1. the reaction CC(CF3)O* → CF3CO* + C* on Ru(0001): RPBE//rev-vdW-DF2 activation barrier from the adsorbed reactant 0.57 eV
2. surface reaction cyclo[CH(O)CHCHCHCHCH](ads) → cyclo[CCHCHCH(O)CHCH](ads) + H(ads) on Mo(110): optB88-vdW//rev-vdW-DF2 (remark: the same calculation in rev-vdW-DF2 missed its lab check) activation barrier from the adsorbed reactant 1.10 eV
3. OOH(ads) → O2(ads) + H(ads) on the Rh(111) surface: rev-vdW-DF2 (remark: this method missed its lab check; a bond is so stretched that an adsorbate may be little more than its pieces; the barrier may be far too high, as the path may not begin at the reactant's lowest pose; only an estimate, as no saddle converged) activation barrier from the adsorbed reactant 0.38 eV